Computed values

K_i in C [Fd-3m] was studied in HSE06, where its distance from the K atom to its nearest neighbour, C (charge +1) equals 1.82 Å and its distance from the K atom to its nearest neighbour, C (charge 0) equals 1.82 Å. K_Si in 3C-CSi [F-43m] was studied in DD-RSH-CAM, where its distance from the K atom to its nearest neighbour, C (charge +1) equals 2.33 Å, its displacement of the K atom from the lattice site (charge +1) equals 0.04 Å, its distance from the K atom to its nearest neighbour, C (charge 0) equals 2.32 Å, its displacement of the K atom from the lattice site (charge 0) equals 0.02 Å, its distance from the K atom to its nearest neighbour, C (charge -1) equals 2.28 Å and its displacement of the K atom from the lattice site (charge -1) equals 0.24 Å.